DD-PBE0 on HSE06 geometries predicts that the Cd(Ga)-Va(N) complex in hexagonal gallium nitride (charge +1, spin 1/2, about Cs symmetry, nucleus: Ga with 4 N at 1.93 to 1.99 Å, 5.16 Å from the atom with the most spin) (remark: this charge is never the stable one) has an e²qQ/h for ⁶⁹Ga of 14.1 MHz and a spin-up minus spin-down electron count in the atom's Voronoi cell of 0.004 electrons.